O1-NiO₂ [P3̄m1, trigonal], at 600 K
functional: r2SCAN+U+rVV10
median mean free path of heat-carrying phonons: 75 nm
median group velocity of heat-carrying phonons: 5.3 km/s
median phonon scattering time for heat-carrying modes: 11 ps

monoclinic TaS₃ [P2₁/m, monoclinic], at 600 K
functional: r2SCAN+rVV10
median mean free path of heat-carrying phonons: 49 nm
median group velocity of heat-carrying phonons: 2.6 km/s
median phonon scattering time for heat-carrying modes: 17 ps

orthorhombic Ba₂ZnS₃ [Pnma, orthorhombic], at 300 K
functional: r2SCAN+rVV10
median mean free path of heat-carrying phonons: 33 nm
median group velocity of heat-carrying phonons: 2.2 km/s
median phonon scattering time for heat-carrying modes: 14 ps

LiInSi₂O₆ clinopyroxene, at 300 K
functional: r²SCAN
median mean free path of heat-carrying phonons: 40 nm
median group velocity of heat-carrying phonons: 3.6 km/s
median phonon scattering time for heat-carrying modes: 11 ps

monoclinic Ba₂YF₇ [P2₁/c, monoclinic], at 300 K
functional: r²SCAN
median mean free path of heat-carrying phonons: 18 nm
median group velocity of heat-carrying phonons: 2.3 km/s
median phonon scattering time for heat-carrying modes: 5.5 ps

rhombohedral BaCa₂V₂O₈ [R3̄, rhombohedral], at 300 K
functional: r²SCAN
median mean free path of heat-carrying phonons: 6.1 nm
median group velocity of heat-carrying phonons: 2.5 km/s
median phonon scattering time for heat-carrying modes: 3.0 ps

Sr2TiO(PO4)2 [Cc], at 600 K
functional: r²SCAN
median mean free path of heat-carrying phonons: 1.7 nm
median group velocity of heat-carrying phonons: 3.1 km/s
median phonon scattering time for heat-carrying modes: 0.82 ps

orthorhombic Al₂O₃ [Pbca, orthorhombic], at 600 K
functional: r²SCAN
median mean free path of heat-carrying phonons: 14 nm
median group velocity of heat-carrying phonons: 6.0 km/s
median phonon scattering time for heat-carrying modes: 2.2 ps

rhombohedral Zn₃InGaO₆ [R3m, rhombohedral], at 600 K
functional: r²SCAN
median mean free path of heat-carrying phonons: 49 nm
median group velocity of heat-carrying phonons: 2.8 km/s
median phonon scattering time for heat-carrying modes: 15 ps

orthorhombic Sn₃GeO₈ [Immm, orthorhombic], at 600 K
functional: r²SCAN
median mean free path of heat-carrying phonons: 26 nm
median group velocity of heat-carrying phonons: 3.7 km/s
median phonon scattering time for heat-carrying modes: 6.4 ps

cubic AgMgCr₄Se₈ [F4̄3m, cubic], at 300 K
functional: r²SCAN
median mean free path of heat-carrying phonons: 120 nm
median group velocity of heat-carrying phonons: 2.0 km/s
median phonon scattering time for heat-carrying modes: 42 ps

rhombohedral CrS₂ [R3m, rhombohedral], at 300 K
functional: r2SCAN+rVV10
median mean free path of heat-carrying phonons: 88 nm
median group velocity of heat-carrying phonons: 3.7 km/s
median phonon scattering time for heat-carrying modes: 18 ps